Simulation summary

When holes in SrIn2N2 [P63/mmc] is calculated with r2SCAN with spin–orbit coupling (remark: The undoped crystal's own electrons and holes change the coefficient by 10 μV/K or more up to 10¹⁹ per cm³ at 900 K, and the second set's often at heavier doping and lower temperature too. Those values hang on the gap, and on giving electrons and holes the same relaxation time. r2SCAN usually makes a gap too narrow. HSE06 gives these bands a gap of 1.12 eV), the Seebeck coefficient at 600 K and a carrier concentration of 1e+21 cm⁻³ is 69 μV/K.
We ran r2SCAN with spin–orbit coupling on p-type conduction in monoclinic Co$_2$PdNb$_4$Se$_{12}$ [C2/m] (remark: The undoped crystal's own electrons and holes change the coefficient by 10 μV/K or more up to 10²⁰ per cm³ at 300 K, up to 10²¹ at 600 K and up to 10²¹ at 900 K, and the second set's often at heavier doping and lower temperature too. Those values, of which some even have their sign reversed, hang on the overlap, and on giving electrons and holes the same relaxation time. r2SCAN can close a real gap) and found that its Seebeck coefficient at 600 K and a carrier concentration of 1e+18 cm⁻³ is -18 μV/K and its Seebeck coefficient at 600 K and a carrier concentration of 1e+19 cm⁻³ is -17 μV/K.
When free carriers (electrons) in monoclinic BiSb$_3$S$_6$ [P2$_1$/m] is calculated with r2SCAN with spin–orbit coupling (remark: The undoped crystal's own electrons and holes change the coefficient by 10 μV/K or more up to 10¹⁸ per cm³ at 900 K, and the second set's often at heavier doping and lower temperature too. Those values hang on the gap, and on giving electrons and holes the same relaxation time. r2SCAN usually makes a gap too narrow. HSE06 gives these bands a gap of 1.24 eV), the Seebeck coefficient at 600 K and a carrier concentration of 1e+21 cm⁻³ is -37 μV/K.
When p-type conduction in trigonal Sr$_5$Nb$_4$O$_{15}$ [P-3c1] is calculated with r2SCAN with spin–orbit coupling (remark: The holes are so heavy that they may hop rather than move in bands, which the calculation assumes), the Seebeck coefficient at 600 K and a carrier concentration of 1e+18 cm⁻³ is 820 μV/K, the Seebeck coefficient at 600 K and a carrier concentration of 1e+19 cm⁻³ is 622 μV/K, the Seebeck coefficient at 600 K and a carrier concentration of 1e+20 cm⁻³ is 423 μV/K and the Seebeck coefficient at 600 K and a carrier concentration of 1e+21 cm⁻³ is 224 μV/K.
When p-type conduction in trigonal Bi$_4$As$_2$S$_3$ [P-3m1] is calculated with r2SCAN with spin–orbit coupling (remark: The undoped crystal's own electrons and holes change the coefficient by 10 μV/K or more up to 10¹⁹ per cm³ at 300 K, up to 10²⁰ at 600 K and up to 10²⁰ at 900 K, and the second set's often at heavier doping and lower temperature too. Those values hang on the gap, and on giving electrons and holes the same relaxation time. r2SCAN usually makes a gap too narrow. HSE06 gives these bands a gap of 0.10 eV), the Seebeck coefficient at 600 K and a carrier concentration of 1e+18 cm⁻³ is 48 μV/K.
When p-type conduction in rhombohedral Bi$_2$Ge$_3$Te$_6$ [R-3m] is calculated with r2SCAN with spin–orbit coupling (remark: The undoped crystal's own electrons and holes change the coefficient by 10 μV/K or more up to 10¹⁸ per cm³ at 300 K, up to 10²⁰ at 600 K and up to 10²⁰ at 900 K, and the second set's often at heavier doping and lower temperature too. Those values hang on the gap, and on giving electrons and holes the same relaxation time. r2SCAN usually makes a gap too narrow. HSE06 gives these bands a gap of 0.19 eV), the Seebeck coefficient at 600 K and a carrier concentration of 1e+21 cm⁻³ is 80 μV/K.
When p-type conduction in monoclinic FePS [P2$_1$/c] is calculated with HSE06 with spin–orbit coupling, the Seebeck coefficient at 600 K and a carrier concentration of 1e+18 cm⁻³ is 623 μV/K, the Seebeck coefficient at 600 K and a carrier concentration of 1e+19 cm⁻³ is 426 μV/K, the Seebeck coefficient at 600 K and a carrier concentration of 1e+20 cm⁻³ is 240 μV/K and the Seebeck coefficient at 600 K and a carrier concentration of 1e+21 cm⁻³ is 118 μV/K.
We ran HSE06 with spin–orbit coupling on p-type conduction in tetragonal KAuSe$_2$ [P4/mbm] and found that its Seebeck coefficient at 600 K and a carrier concentration of 1e+18 cm⁻³ is 691 μV/K, its Seebeck coefficient at 600 K and a carrier concentration of 1e+19 cm⁻³ is 493 μV/K, its Seebeck coefficient at 600 K and a carrier concentration of 1e+20 cm⁻³ is 299 μV/K and its Seebeck coefficient at 600 K and a carrier concentration of 1e+21 cm⁻³ is 144 μV/K.
When p-type conduction in orthorhombic Lu$_3$BC$_3$ [Cmcm] is calculated with r2SCAN with spin–orbit coupling (remark: The undoped crystal's own electrons and holes change the coefficient by 10 μV/K or more up to 10²¹ per cm³ at 300 K, up to 10²¹ at 600 K and up to 10²¹ at 900 K, and the second set's often at heavier doping and lower temperature too. Those values, of which some even have their sign reversed, hang on the overlap, and on giving electrons and holes the same relaxation time. r2SCAN can close a real gap), the Seebeck coefficient at 600 K and a carrier concentration of 1e+20 cm⁻³ is -5 μV/K.
When free carriers (electrons) in triclinic Ba$_6$Nb$_2$O$_{11}$ [P1] is calculated with HSE06 with spin–orbit coupling, the Seebeck coefficient at 600 K and a carrier concentration of 1e+18 cm⁻³ is -708 μV/K, the Seebeck coefficient at 600 K and a carrier concentration of 1e+19 cm⁻³ is -510 μV/K, the Seebeck coefficient at 600 K and a carrier concentration of 1e+20 cm⁻³ is -312 μV/K and the Seebeck coefficient at 600 K and a carrier concentration of 1e+21 cm⁻³ is -122 μV/K.
We ran HSE06 with spin–orbit coupling on free carriers (electrons) in Zr$_2$InC MAX phase [P6$_3$/mmc] and found that its Seebeck coefficient at 600 K and a carrier concentration of 1e+21 cm⁻³ is 3 μV/K.
When electrons in Ba3Ga2Sb4 [C2/m] is calculated with r2SCAN with spin–orbit coupling (remark: The undoped crystal's own electrons and holes change the coefficient by 10 μV/K or more up to 10²⁰ per cm³ at 300 K, up to 10²⁰ at 600 K and up to 10²¹ at 900 K, and the second set's often at heavier doping and lower temperature too. Those values, of which some even have their sign reversed, hang on the overlap, and on giving electrons and holes the same relaxation time. r2SCAN can close a real gap. HSE06 gives these bands no gap), the Seebeck coefficient at 600 K and a carrier concentration of 1e+19 cm⁻³ is -1 μV/K.